According to MACE-MPA-0 (machine-learned potential), Ge1 Si5 Sn4 [R3m] (at 4 GPa) has a lowest zone-center optical phonon frequency (negative if imaginary) of 35.60 cm⁻¹.
According to DFT (r2SCAN), Si5 Tl6 [R3̄c] has a mean atomic volume of 26 A^3/atom.
According to DFT (PBEsol), Cu1 H3 Ni1 [Pm3̄m] has a bulk modulus K of 150 GPa.
At the HSE06+D3(BJ) level, Se2 Te2 Ti1 Zr1 [P2/m] shows a mean atomic volume of 24 A^3/atom.
At the DFT (LDA) level, Ag1 Pd2 Zn1 [Fm3̄m] (at 8 GPa) shows a DOS near EF (about ±0.2 eV) of 0.186 states/eV per atom and an average vF of 9.556 10⁵ m/s.
At the PET-OMat-S (machine-learned potential) level, Ag2 Co3 Ni3 [P3m1] shows an elastic constant C44 of 35.06 GPa, a VRH Poisson's ratio of 0.344, a speed of sound (longitudinal, polycrystalline) of 4.950 km s⁻¹, a transverse sound velocity vt of the polycrystalline aggregate of 2.413 km s⁻¹ and a ΘD (elastic) of 346.4 K.
At the DFT (r2SCAN) level, Cl4 K1 Mg1 Rb1 [I4mm] shows a mean atomic volume of 28 A^3/atom.
According to SCAN, Cd3 Hg1 S1 Se1 Te2 [Amm2] (remark: doubtful: it includes the strain energy of another functional's geometry) has a mixing energy relative to Hg₄SSeTe₂ and Cd₄SSeTe₂ in the Amm2 structure of 8.016 meV/atom.
At the DFT (r2SCAN) level, H1 K1 O1 [Cmc2₁] shows a lowest zone-center optical phonon frequency (negative if imaginary) of 66.38 cm⁻¹, a mean clamped-ion dielectric constant of 2.365 and an orientationally averaged refractive index in the long-wavelength limit of 1.538. In experiments on H1 K1 O1 (P21/m), the refractive index is 1.486 (at 589 nm, least principal value).
According to hybrid DFT (HSE06), La2Rh [R-3m] (-1.6% biaxial strain in the (0001) plane) has a lowest zone-center optical phonon frequency (negative if imaginary) of 66.82 cm⁻¹.
At the SG4 level, Ba2Al4Si3Ge [P-4m2] shows a DOS near EF (about ±0.2 eV) of 0.360 states/eV per atom.
According to DFT (r2SCAN), PdCu6Zn [P4/mmm] has a mean atomic volume of 12 A^3/atom.